First-principles data

Q: What does PBE give for EuCO3 (europium(II) carbonate) (space group R3m, no. 160)?
A: The net spin moment is 1.4 μ_B/atom.

Q: What does PW91 give for Mg3Cd4HgTe8 (space group Pm)?
A: The hole effective mass (harmonic mean over directions) is 0.236 m₀.

Task: estimate the SevenNet-0 (machine-learned potential) result for hexagonal manganese antimonide (+2% biaxial strain in (0001), no Poisson relaxation).
Answer: strain energy per atom 5.648 meV atom⁻¹ and mean in-plane stress σ_∥ (positive = tensile) 2.173 GPa

Q: What does SevenNet-0 (machine-learned potential) give for Pb2SeSO6 (space group Pm) (+1% biaxial strain in the (010) plane)?
A: The strain energy per atom is 0.761 meV atom⁻¹ and the mean in-plane stress σ_∥ (positive = tensile) is 0.723 GPa.

Q: What does PBE give for AgCuAl2 (space group P2/m, no. 10) (-2.4% (001) biaxial strain)?
A: The longest Cu–X distance (X = first-shell neighbor) is 2.900 Å and the perpendicular strain ε_⊥ along the (001) normal is 3.965 %.

Task: estimate the MACE-MPA-0 (machine-learned potential) result for Ni3SnBi (space group P-6m2, no. 187).
Answer: V/N 17 Å3/atom

Task: estimate the PBE result for Cd3In2SiO8 (space group Cm, no. 8) (+1% (100) biaxial strain).
Answer: strain energy per atom 1.075 meV atom⁻¹ and mean in-plane stress σ_∥ (positive = tensile) 1.427 GPa

Q: What does LDA give for CdSiN2 (space group R3m, no. 160) (+0.5% (0001) biaxial strain)?
A: The V/N is 12 Å3/atom.

Q: What does LDA give for BaAg2Pb (space group R-3m)?
A: The average DOS within approximately ±0.2 eV of the Fermi level is 0.315 states/eV per atom and the mean Fermi velocity ⟨v_F⟩ is 6.670 10⁵ m/s.

Q: What does LDA give for Ge3Si3N8 (space group Cc)?
A: The CBM effective mass is 0.40 m₀.

Q: What does PBE give for Al3Sb2As (space group P3m1)?
A: The lowest zone-center optical phonon frequency (negative if imaginary) is 47.12 cm-1.

Task: estimate the LAK result for FeCo2Ni (space group P-6m2, no. 187).
Answer: average DOS within approximately ±0.2 eV of the Fermi level 0.674 states/eV per atom, mean Fermi velocity ⟨v_F⟩ 3.585 10⁵ m/s, spin polarisation near the Fermi level -66.85 % and maximum site-projected spin moment 2.793 μB